Computed values

| crystal | case | theory | remark | lower bound on log10 of the ratio of the uptake rate on bare Si to that on SiOCH at 500 °C | lower bound on log10 of the ratio of the uptake rate on bare Si to that on SiOCH at 600 °C | upper limit on the base-10 logarithm of the ratio of precursor uptake rates on bare silicon versus SiOCH at 500 °C | upper limit on the base-10 logarithm of the ratio of precursor uptake rates on bare silicon versus SiOCH at 600 °C |
|---|---|---|---|---|---|---|---|
| bare Si(100), with buckled dimers (p(2×2)) versus methylated amorphous SiO2 (a model of SiOCH), with 2.8 Si-CH3 and 1.4 OH per nm² | initial uptake of Si2H6 with no inhibitor, precursor gas at 10 Pa | transition-state theory on HSE06-D3(BJ)//r2SCAN+rVV10 (no better than guessing on published processes) | r2SCAN+rVV10 missed its lab check on sticking probabilities; first steps on ideal surfaces, not a film's selectivity; one patch of a glass that a learned potential made; the limits are for a further step that takes 1 s or no time; the slab may have a lower form; this approach missed its lab check on selectivity | 8.8 | 7.1 | 10.2 | 9.0 |